Calculations on a substitutional Ge atom paired with a substitutional S atom in diamond cubic Si (charge +1, spin 1/2, about C3v symmetry, nucleus: Si with 4 Si at 2.35 to 2.36 Å, 7.97 Å from the atom with the most spin, mean of 3 alike) with r2SCAN on HSE06 geometries yield a net spin on the atom (in its Voronoi cell) of 0.008 electrons.

Calculations on an Al atom occupying a Zr lattice site paired with an O-site vacancy in ordered Hf0.5Zr0.5O2 in Pc, no. 7 (polar orthorhombic phase, Hf and Zr in alternate (001) planes, charge 0, spin 1/2, on the O site with 2 Hf and 2 Zr at a mean 2.19 Å, about C1 symmetry, nucleus: Zr with 6 O at 2.04 to 2.24 Å, with the most spin) with PBEsol on HSE06 geometries yield a net spin on the atom (in its Voronoi cell) of 0.329 electrons.

Calculations on a F atom occupying an O lattice site paired with an Y atom occupying a Hf lattice site in polar orthorhombic HfO2 in Pca21, no. 29 (charge -1, spin 1/2, on the O site with 3 Hf at a mean 2.10 Å, about C1 symmetry, nucleus: Hf with 7 O at 2.06 to 2.25 Å, 3.15 Å from the atom with the most spin) with DFT-HSE06 (remark: this charge is never the stable one; the electron may be partly the host's own) yield a net spin on the atom (in its Voronoi cell) of 0.222 electrons, a net s spin on the atom (in its PAW sphere) of 0.001 electrons, a net p spin on the atom (in its PAW sphere) of 0.004 electrons and a net d spin on the atom (in its PAW sphere) of 0.174 electrons.

Calculations on a Mo atom occupying a Si lattice site in β-SiC (3C polytype, charge +1, spin 1/2, about D2d symmetry, nucleus: C with 4 Si at 1.88 to 1.89 Å, 3.63 Å from the atom with the most spin, mean of 4 alike) with r2SCAN on HSE06 geometries yield a net spin on the atom (in its Voronoi cell) of -0.001 electrons.